compound & symmetry & case & functional & result \\
\hline
Rh2P & Fm-3m & - & rev-vdW-DF2 & shortest phosphorus-rhodium distance 2.394 angstrom; nearest-neighbor Rh-Rh distance 2.764 angstrom \\
phosphorus at a coherent Σ3 (111)[1-10] twin boundary in face-centered cubic rhodium & - & substituting for Rh, 1.33 solute atoms per nm² & r²SCAN & shortest phosphorus-rhodium distance 2.49 angstrom; Bader charge of the P solute -0.09 e; grain boundary expansion relative to the clean boundary, measured along the boundary normal -0.01 angstrom \\